First-principles data

Within hybrid DFT (HSE06), Mg replacing Hf in ferroelectric orthorhombic hafnium oxide (net spin 0 μB at charge 0 and 1 μB at charge -1) (remark: one charge is never the lowest (negative U)) is found to have a ΔQ (0/-1) of 5.87 amu^½ Å and a maximum ionic displacement between the 0 and -1 charge states of 0.94 Å.
a slab model of the tetragonal ZrO2 (110) surface (P42/nmc, free-standing, 6 cation layers) (indexed on a 3.6 × 3.6 × 5.2 Å cell, with 1 × (3 O replaced by 2 N) on each face per 26 Å² cell) was studied in one-shot HSE06 on r2SCAN+rVV10 orbitals and geometries (remark: this method missed its lab check; it may have no barrier to the lower form; only metastable; the k-mesh can miss a band edge), where its depth of the bulk valence band maximum below the average of the two surface vacuum levels equals 9.00 eV.
Within DFT (r2SCAN), an O atom (bonded to 3 In and 1 Ga; 2.90 Å from the defect) at an O vacancy holding one H (charge +1; as H on metal; the missing O was bonded to 3 In; nearest metals In at 2.0 Å, In at 2.1 Å, In at 2.3 Å, Zn at 2.8 Å and Ga at 3.3 Å) in non-crystalline In–Ga–Zn oxide with [In]:[Ga]:[Zn] = 3:1:1 (remark: such values missed their lab check; a learned potential made the glass; includes a lasting rearrangement of the glass) is found to have an electric quadrupole coupling constant C_Q of the O-17 nucleus of 3.19 MHz and an asymmetry parameter η of the electric field gradient tensor of 0.50.
Re replacing Sn in rutile tin dioxide in P42/mnm (net spin 2 μB at charge +1 and 3 μB at charge 0) was studied in r2SCAN + one-dimensional multiphonon theory with HSE06 coupling (remark: one charge would lose its carrier to a band; from an extrapolated curve; such values missed their lab check badly, and real capture can be far faster), where its hole-capture cross section of the 0 charge state at 300 K, direct multiphonon process equals 4e-20 cm².
Within r2SCAN molecular dynamics, one impact of a neutral 25 eV Xe atom on clean Si(100)-p(2×2) with buckled dimers (incident along the normal, on a line that passes 1.79 Å from Si at the top and 0.84 Å from Si 1.4 Å below the top, slab at 0 K, depths below the host's highest atom, negative above it) (remark: one trajectory, not a mean) is found to have a depth of the incident particle at 1.3 fs of -3.77 Å, a depth of the incident particle at 11.6 fs of -3.15 Å, a depth of the incident particle at 22.3 fs of -2.50 Å, a depth of the incident particle at 33.2 fs of -1.85 Å, a depth of the incident particle at 44.5 fs of -1.20 Å and a depth of the incident particle at 56.5 fs of -0.56 Å.
Within r2SCAN ΔSCF, an O atom (of a hydroxyl; neighbours In at 2.09 Å (which has 5 O), In at 2.18 Å (5 O); H at 0.968 Å; 0.97 Å from the defect) at interstitial H (charge +1; as a hydroxyl; nearest metals In at 2.5 Å, In at 2.6 Å, Ga at 2.9 Å, In at 3.2 Å and In at 3.5 Å) in low-density a-InGaZnO4 (ρ = 5.53 g/cm³) (remark: a learned potential made the glass; without the cell's charged background, about 0.2 eV higher per unit of positive charge) is found to have an O 1s XPS binding energy shift vs. the mean over O atoms in the defect-free film of 1.68 eV.
Within HSE06-D3(BJ)//r2SCAN+rVV10, the reaction O-H* + MnCp2 → O-Mn(C5H5)* + CpH (first ligand exchange) on α-phase Al2O3(0001) surface after hydroxylation, with an areal density of bridging OH of 15.3 nm⁻² (1.37 nm² cell) (remark: not checked against measurements) is found to have an energy of adsorption before reaction, with negative values for bound states of -0.63 eV, an overall reaction energy, from separated reactants to separated products of 0.09 eV, an energy change from the separated reactants to the separated products, at the energetically preferred site found of -0.96 eV, a reaction energy from separated reactants to adsorbed products, before desorption of -0.62 eV and a product desorption energy of 0.72 eV.
the gas-phase reaction Hf(CH3)2Cp2 + Si(NH2)4 → Hf(CH3)2(NH2)Cp + Si(NH2)3(cyclo[CHCHCHCHCH]) (second reactant: a molecular model of an amino group; surface modeled: silicon nitride) was studied in transition-state theory with Eckart tunneling on ωB97M-V//ωB97X-D3(BJ) (remark: not checked against measurements; another of the model's groups binds in the highest saddle, which may lie too low; a lower saddle may exist), where its log10 of the reaction efficiency k/k_coll at 100 °C in the high-pressure limit equals -26.2, its log10 of the reaction efficiency k/k_coll at 200 °C in the high-pressure limit equals -22.2, its log10 of the reaction efficiency k/k_coll at 300 °C in the high-pressure limit equals -19.5 and its log10 of the reaction efficiency k/k_coll at 400 °C in the high-pressure limit equals -17.7.
Within PBEsol ΔSCF on r2SCAN+rVV10 geometries, a surface Ga atom (bonded to 3 F and 3 O; 1.5 Å below the adsorbate-free surface's top heavy atom) beside reacted SiMe3Cl (split into C3H9Si (on F) and Cl (on Ga)) on fluorinated β-Ga2O3(010), 2.9/nm² terminal F and 8.7/nm² bridging F (coverage 0.73 per nm²) (remark: its lab check passed, but had no case like this; the surface is metastable, as it has a lower form; other products may be lower) is found to have a binding energy offset of the gallium 2p3/2 photoemission peak from the substrate's own peak of -0.15 eV.
Within DFT (r2SCAN), a Ga atom (bonded to 5 O; 3.25 Å from the defect) at an O vacancy holding two H (charge 0; as two H on metals; the missing O was bonded to 3 Ga; nearest metals Ga at 1.9 Å, Ga at 2.3 Å, Ga at 2.7 Å, Ga at 3.0 Å and Ga at 3.3 Å) in amorphous In-Ga-O with In:Ga = 1:2 (remark: not checked against measurements; a learned potential made the glass; includes a lasting rearrangement of the glass; with the core hole its sign may differ) is found to have an initial-state Ga 1s core-level shift (CLS) from the mean Ga binding energy in the defect-free film of -0.08 eV and a Ga 1s BE shift (initial state only, same atom, defective minus pristine) of -0.18 eV.
Within r2SCAN + Boltzmann transport, the tantalum boride Ta3B4 in Immm (remark: this method missed its lab check) is found to have an electron mean free path λ along a at 295 K, from the ρλ product and the phonon-limited resistivity of 11.6 nm, a λb at 295 K, electron mean free path from (ρλ)_b/ρph,b of 10.8 nm, an electron mean free path λ along c at 295 K, from the ρλ product and the phonon-limited resistivity of 11.4 nm, a λe along a (current-weighted, T = 295 K) of 12.2 nm, a b-axis electron mean free path at 295 K (current-weighted average) of 11.7 nm and a current-weighted electron mean free path along the c axis at 295 K of 12.1 nm.
Within DFT (LDA), a perovskite cell of 8 SrTiO3 units with co-substitution of 2 Sr by Bi and 2 Ti by Sc (one quasi-random cell, stress-free) (remark: not checked against measurements) is found to have an energy with respect to 0.75 SrTiO3 + 0.25 BiScO3 in their perovskite phases of 85.7 meV per formula unit.